DFT results

Within LAK on r2SCAN geometries, an In atom (bonded to 6 O at 2.12 to 2.35 Å) in a-InGaZnO (In:Ga:Zn = 2:1:2) (defect-free, quenched sample 6) (remark: such values missed their lab check, which had only other elements; a learned potential made the glass) is found to have an indium-115 quadrupolar coupling C_Q of 93 MHz.
An In atom (bonded to 6 O at 2.12 to 2.31 Å) in amorphous In2O3 (a-In2O3) (defect-free, quenched sample 7) was studied in LAK on r2SCAN geometries (remark: such values missed their lab check, which had only other elements; a learned potential made the glass), where its indium-115 quadrupolar coupling C_Q equals 123 MHz.
An In atom (bonded to 5 O; 2.62 Å from the defect) at interstitial H (charge +1; as a hydroxyl; nearest metals Zn at 2.3 Å, In at 2.4 Å, In at 2.6 Å, In at 2.7 Å and In at 3.5 Å) in amorphous In-Ga-Zn oxide (In:Ga:Zn = 3:2:1) was studied in r2SCAN meta-GGA (remark: such values missed their lab check, which had only other elements; a learned potential made the glass), where its indium-115 quadrupolar coupling C_Q equals 193 MHz and its EFG tensor asymmetry equals 0.45.
Within HSE06 on r2SCAN geometries, an In atom (bonded to 5 O; to 6 O without the defect; 2.29 Å from the defect) at an O vacancy holding one H (charge +1; as H on metal; the missing O was bonded to 1 In, 1 Ga and 1 Zn; nearest metals Ga at 1.7 Å, Zn at 1.8 Å, In at 2.3 Å, Zn at 3.4 Å and In at 3.5 Å) in amorphous In-Ga-Zn oxide (In:Ga:Zn = 5:1:3) (remark: such values missed their lab check, which had only other elements; a learned potential made the glass) is found to have an indium-115 quadrupolar coupling C_Q of 278 MHz.
An In atom (bonded to 5 O; 2.71 Å from the defect) at interstitial H (charge -1; as a hydroxyl; nearest metals Zn at 2.5 Å, Zn at 2.6 Å, In at 2.7 Å, In at 2.8 Å and In at 2.9 Å) in amorphous indium-zinc oxide (2:1 In:Zn) was studied in r2SCAN meta-GGA (remark: such values missed their lab check, which had only other elements; a learned potential made the glass; metals trap two of the electrons, and in HSE06 such forms are almost never as stable as charge +1; includes a lasting rearrangement of the glass), where its indium-115 quadrupolar coupling C_Q equals 177 MHz and its EFG tensor asymmetry equals 0.80.
Within LAK on r2SCAN geometries, an In atom (with a share of the trapped electrons; neighbours O at 2.12, 2.25, 2.27 and 2.29 Å; nearest metal Ga at 2.75 Å; 1.97 Å from the defect) at an O vacancy holding one H (charge -1; as H on metal; the missing O was bonded to 2 In and 1 Ga; nearest metals Ga at 1.5 Å, In at 2.0 Å, In at 2.6 Å, In at 3.2 Å and Ga at 3.2 Å) in amorphous indium-gallium oxide (2:1 In:Ga) (remark: such values missed their lab check, which had only other elements; a learned potential made the glass; it may ionize in a larger cell; metals trap two of the electrons, and in HSE06 such forms are almost never as stable as charge +1) is found to have an indium-115 quadrupolar coupling C_Q of -139 MHz and an EFG tensor asymmetry of 0.31.
An In atom (bonded to 5 O at 2.05 to 2.23 Å) in a-InGaZnO (In:Ga:Zn = 2:3:1) (defect-free, quenched sample 3) was studied in LAK on r2SCAN geometries (remark: such values missed their lab check, which had only other elements; a learned potential made the glass), where its indium-115 quadrupolar coupling C_Q equals 174 MHz.
An In atom (bonded to 5 O; 2.82 Å from the defect) at interstitial H (charge -1; as a hydroxyl; nearest metals In at 2.4 Å, Ga at 2.5 Å, In at 2.8 Å, In at 2.8 Å and In at 3.2 Å) in a-InGaZnO (In:Ga:Zn = 2:1:1) was studied in HSE06 on r2SCAN geometries (remark: such values missed their lab check, which had only other elements; a learned potential made the glass; it may ionize in a larger cell; metals trap two of the electrons, and in HSE06 such forms are almost never as stable as charge +1; includes a lasting rearrangement of the glass), where its indium-115 quadrupolar coupling C_Q equals 86 MHz.
Within LAK on r2SCAN geometries, an In atom (bonded to 6 O; 3.55 Å from the defect) at an O vacancy with one H 3.9 Å away (charge -1; as H on metal; the missing O was bonded to 1 In and 2 Ga; the metals nearest to the vacant site are In at 1.4 Å, Ga at 1.7 Å, Zn at 2.2 Å, Ga at 2.8 Å and Zn at 3.6 Å) in amorphous In-Ga-Zn oxide (In:Ga:Zn = 1:2:1) (remark: such values missed their lab check, which had only other elements; a learned potential made the glass; metals trap two of the electrons, and in HSE06 such forms are almost never as stable as charge +1) is found to have an indium-115 quadrupolar coupling C_Q of 238 MHz.
Within LAK on r2SCAN geometries, an In atom (bonded to 4 O and 1 H; to 4 O without the defect; 1.87 Å from the defect) at an O vacancy holding one H (charge +1; as H on metal; the missing O was bonded to 1 In and 3 Zn; nearest metals Zn at 1.7 Å, In at 1.9 Å, Zn at 2.2 Å, Zn at 2.7 Å and In at 3.3 Å) in amorphous indium-zinc oxide (1:2 In:Zn) (remark: such values missed their lab check, which had only other elements; a learned potential made the glass) is found to have an indium-115 quadrupolar coupling C_Q of -185 MHz.
Within HSE06 on r2SCAN geometries, an In atom (bonded to 4 O; to 5 O without the defect; 2.57 Å from the defect) at an O vacancy (charge 0; the missing O was bonded to 1 In and 3 Zn; nearest metals Zn at 1.7 Å, Zn at 1.9 Å, Zn at 2.0 Å, In at 2.6 Å and Zn at 3.1 Å) in amorphous indium-zinc oxide (1:5 In:Zn) (remark: such values missed their lab check, which had only other elements; a learned potential made the glass; it may ionize in a larger cell) is found to have an indium-115 quadrupolar coupling C_Q of 338 MHz.
An In atom (bonded to 6 O at 2.13 to 2.29 Å) in amorphous indium-zinc oxide (1:1 In:Zn) (defect-free, quenched sample 5) was studied in LAK on r2SCAN geometries (remark: such values missed their lab check, which had only other elements; a learned potential made the glass; the sign means little, as η is near 1), where its indium-115 quadrupolar coupling C_Q equals 169 MHz.
An In atom (bonded to 6 O; 3.89 Å from the defect) at an O vacancy holding one H (charge -1; as H on metal; the missing O was bonded to 3 In; nearest metals In at 1.7 Å, In at 1.9 Å, In at 2.3 Å, Zn at 3.0 Å and In at 3.8 Å) in amorphous indium-zinc oxide (5:1 In:Zn) was studied in LAK on r2SCAN geometries (remark: such values missed their lab check, which had only other elements; a learned potential made the glass; it may ionize in a larger cell; metals trap two of the electrons, and in HSE06 such forms are almost never as stable as charge +1), where its indium-115 quadrupolar coupling C_Q equals 320 MHz.
An In atom (bonded to 6 O; to 5 O without the defect; 3.27 Å from the defect) at an O vacancy holding one H (charge -1; as H on metal; the missing O was bonded to 1 In and 2 Ga; nearest metals Ga at 1.5 Å, In at 1.6 Å, Ga at 2.3 Å, Ga at 3.3 Å and In at 3.4 Å) in amorphous indium-gallium oxide (1:2 In:Ga) was studied in r2SCAN meta-GGA (remark: such values missed their lab check, which had only other elements; a learned potential made the glass; metals trap two of the electrons, and in HSE06 such forms are almost never as stable as charge +1), where its indium-115 quadrupolar coupling C_Q equals -381 MHz and its EFG tensor asymmetry equals 0.77.
Within LAK on r2SCAN geometries, an In atom (bonded to 5 O; 2.66 Å from the defect) at an O vacancy (charge +2; the missing O was bonded to 4 In; nearest metals In at 2.0 Å, In at 2.6 Å, In at 2.6 Å, In at 2.7 Å and In at 3.6 Å) in a-InGaZnO (In:Ga:Zn = 4:1:1) (remark: such values missed their lab check, which had only other elements; a learned potential made the glass; includes a lasting rearrangement of the glass) is found to have an indium-115 quadrupolar coupling C_Q of 111 MHz.
An In atom (neighbours O at 2.11, 2.14, 2.27, 2.28 and 2.37 Å; H at 1.84 Å; nearest metal Ga at 3.30 Å; 1.84 Å from the defect) at interstitial H (charge -1; as H on metal; nearest metals In at 1.8 Å, In at 2.1 Å, In at 2.8 Å, In at 2.9 Å and In at 3.5 Å) in amorphous indium-gallium oxide (3:1 In:Ga) was studied in HSE06 on r2SCAN geometries (remark: such values missed their lab check, which had only other elements; a learned potential made the glass; usually not the lowest form at this charge; the sign means little, as η is near 1), where its indium-115 quadrupolar coupling C_Q equals 251 MHz and its EFG tensor asymmetry equals 0.87.
An In atom (bonded to 5 O; 2.51 Å from the defect) at interstitial H (charge +1; as a hydroxyl; nearest metals In at 2.5 Å, Ga at 2.6 Å, In at 2.7 Å, In at 2.7 Å and In at 2.7 Å) in amorphous In-Ga-Zn oxide (In:Ga:Zn = 3:1:1) was studied in HSE06 on r2SCAN geometries (remark: such values missed their lab check, which had only other elements; a learned potential made the glass; the sign means little, as η is near 1), where its indium-115 quadrupolar coupling C_Q equals 223 MHz.
An In atom (bonded to 5 O; 3.38 Å from the defect) at an O vacancy holding one H (charge -1; as H on metal; the missing O was bonded to 2 In and 2 Ga; nearest metals Ga at 2.3 Å, In at 2.3 Å, Ga at 2.5 Å, In at 2.7 Å and Ga at 2.8 Å) in amorphous In-Ga oxide (In:Ga = 1:1) was studied in r2SCAN meta-GGA (remark: such values missed their lab check, which had only other elements; a learned potential made the glass; it may ionize in a larger cell; metals trap two of the electrons, and in HSE06 such forms are almost never as stable as charge +1), where its indium-115 quadrupolar coupling C_Q equals 117 MHz and its EFG tensor asymmetry equals 0.60.
An In atom (bonded to 5 O at 2.05 to 2.29 Å) in a-InGaZnO (In:Ga:Zn = 5:1:6) (defect-free, quenched sample 6) was studied in r2SCAN with semicore states (remark: such values missed their lab check, which had only other elements; a learned potential made the glass; the sign means little, as η is near 1), where its indium-115 quadrupolar coupling C_Q equals 304 MHz.
An In atom (bonded to 6 O; to 5 O without the defect; 2.99 Å from the defect) at interstitial H (charge +1; as a hydroxyl; nearest metals Zn at 2.5 Å, In at 2.8 Å, In at 2.9 Å, In at 3.0 Å and In at 3.0 Å) in amorphous In-Ga-Zn oxide (In:Ga:Zn = 10:1:1) was studied in r2SCAN meta-GGA (remark: such values missed their lab check, which had only other elements; a learned potential made the glass; the structure isn't a minimum in HSE06; includes a lasting rearrangement of the glass; the sign means little, as η is near 1), where its indium-115 quadrupolar coupling C_Q equals -203 MHz and its EFG tensor asymmetry equals 0.93.
Within LAK on r2SCAN geometries, an In atom (bonded to 6 O; 2.88 Å from the defect) at interstitial H (charge +1; as a hydroxyl; nearest metals Zn at 2.3 Å, Zn at 2.4 Å, In at 2.6 Å, In at 2.8 Å and In at 2.9 Å) in amorphous indium-zinc oxide (1:3 In:Zn) (remark: such values missed their lab check, which had only other elements; a learned potential made the glass) is found to have an indium-115 quadrupolar coupling C_Q of 247 MHz.
Within LAK on r2SCAN geometries, an In atom (bonded to 5 O; 2.78 Å from the defect) at an O vacancy with one H 2.7 Å away (charge -1; as H on metal; the missing O was bonded to 1 In, 1 Ga and 1 Zn; the metals nearest to the vacant site are Zn at 1.8 Å, In at 1.8 Å, In at 2.8 Å, In at 2.9 Å and Ga at 3.1 Å) in a-InGaZnO (In:Ga:Zn = 4:2:3) (remark: such values missed their lab check, which had only other elements; a learned potential made the glass; metals trap two of the electrons, and in HSE06 such forms are almost never as stable as charge +1) is found to have an indium-115 quadrupolar coupling C_Q of 347 MHz.